DFT results

Within r2SCAN+D3(BJ), HfTi2SnS8 (P3m1) (at 2 GPa) is found to have an average electron effective mass of 0.99 m_e. Within HISS+SOC, monoclinic AuAg2RbSe2 (C2/m, no. 12) is found to have an average electron effective mass of 0.43 m_e. trigonal Cd3SSe2 (P3m1, no. 156) was studied in hybrid DFT (HSE06), where its average electron effective mass equals 0.13 m_e. Within DFT (r2SCAN), orthorhombic potassium metaarsenate (Immm, no. 71) is found to have an average electron effective mass of 0.58 m_e. Within GLLB-SC, monoclinic GaAlTeSSe (Pc, no. 7) (under +3.38% shear between [100] and [010]) is found to have an average electron effective mass of 0.90 m_e. scheelite lutetium orthoniobate (I41/a, no. 88) (+1.6% (001) biaxial strain) was studied in DFT (r2SCAN), where its average electron effective mass equals 2.27 m_e. orthorhombic aluminium tetraoxycarbide (Cmc21, no. 36) (+1% (001) biaxial strain) was studied in DFT (r2SCAN), where its average electron effective mass equals 0.39 m_e. tetragonal Ta2La3N5O2 (I4/mmm, no. 139) was studied in DFT-PBEsol, where its average electron effective mass equals 0.13 m_e. monoclinic Ga4CdAs4Se (Cm, no. 8) was studied in DFT-PBEsol (remark: doubtful: it relaxed to a cell whose proportions differ from the given one's by over 8%), where its average electron effective mass equals 0.02 m_e. C5N4 (R3c) (at 3 GPa) was studied in PBEsol+D3(BJ), where its average electron effective mass equals 1.60 m_e. Within WC, tetragonal Ba2SeH2 (I4/mmm, no. 139) (uniaxial strain ∥ [100]: -0.8%) is found to have an average electron effective mass of 0.43 m_e. monoclinic ScCsH2P2O8 (P21/c, no. 14) (uniaxial strain ∥ [100]: +3%) was studied in DFT (r2SCAN) (remark: doubtful), where its average electron effective mass equals 5.54 m_e. Within HSE06+D3, O1-NiO2 (P-3m1) (-1.6% uniaxial strain along [1-100]) (remark: doubtful) is found to have an average electron effective mass of 0.85 m_e. monoclinic ZrHf2Sr2O8 (C2/m, no. 12) (lattice fixed to that of Ba2Hf2ZrO8) was studied in DFT-PBEsol, where its average electron effective mass equals 1.26 m_e. Within rVV10, monoclinic silyl fluoride (P21/c, no. 14) (under +0.75% shear between [001] and [010]) is found to have an average electron effective mass of 0.80 m_e. Within DFT (r2SCAN), hexagonal AgLiC2 (P-6m2, no. 187) (+1.5% (0001) biaxial strain) is found to have an average electron effective mass of 0.34 m_e. monoclinic SnCaCl4 (C2/m, no. 12) (lattice fixed to that of CaSnBr4) was studied in TASK (remark: doubtful), where its average electron effective mass equals 1.27 m_e. orthorhombic potassium niobium oxide (Amm2, no. 38) (pressure: 2.5 GPa) was studied in AM05, where its average electron effective mass equals 0.47 m_e. Within DFT (r2SCAN), monoclinic Au2LuYBa2Te6 (C2/m, no. 12) is found to have an average electron effective mass of 0.77 m_e. A sheet of ScSbSe3 (-0.8% biaxial strain in its plane) was studied in DFT-PBEsol, where its average electron effective mass equals 0.19 m_e. cubic Zn4CoY (F-43m, no. 216) (pressure: 10 GPa) was studied in rSCAN, where its average electron effective mass equals 0.71 m_e. Within r2SCAN+rVV10, Si2CN4 (Aea2) (+1% uniaxial strain along [010]) is found to have an average electron effective mass of 1.12 m_e. tetragonal Cu2ScLuO2Se2 (P4mm, no. 99) (uniaxial [110] strain of -4.5%, laterally clamped) was studied in DFT-PBEsol, where its average electron effective mass equals 1.03 m_e. Within DFT (r2SCAN), Zn2LiGaSe4 (Amm2) is found to have an average electron effective mass of 0.14 m_e.